Compound & Case & Functional & Remark & Result \\
\hline
bare monoclinic HfO2(-111) & surface O atom (bonded to 3 Hf, and to Zr of the adsorbate; 0.6 Å below the adsorbate-free surface's top heavy atom) beside the adsorbed product of the step ZrCp(NMe2)3 → Zr(C5H5)(NMe2)2* + NMe2*, coverage 0.76 per nm² & r2SCAN ΔSCF on r2SCAN+rVV10 geometries & its lab check passed, but had no case like this; the product may have lower forms & core-level O 1s binding energy (from the vacuum level of the adsorbate-free surface, calibrated to one measured line) 535.40 eV; core-level O 1s binding-energy shift (relative to the substrate's own line) -0.09 eV; initial-state part of the O 1s shift (relative to the substrate's own line) -0.03 eV; final-state (screening) part of the O 1s shift (relative to the substrate's own line) -0.06 eV \\
α-cristobalite SiO$_2$(101) with a single-silanol surface concentration of 4.9 × 10¹⁴ cm⁻² & reaction O-Ta(NtBu)(NEtMe)2* + H2O → O-Ta(NtBu)(NEtMe)(OH)* + HNEtMe (co-reactant's ligand exchange; following O-H* + Ta(NtBu)(NEtMe)3 → O-Ta(NtBu)(NEtMe)2* + HNEtMe; the grafted Ta is bonded to one O of the surface), simulation box cross-sectional area: 1.63 nm2 & r2SCAN+rVV10 & the reference surface relaxed to a lower form & computed gap of the thin slab with its surface states (before the step) 4.31 eV; computed gap of the thin slab with its surface states (at the transition state) 4.13 eV \\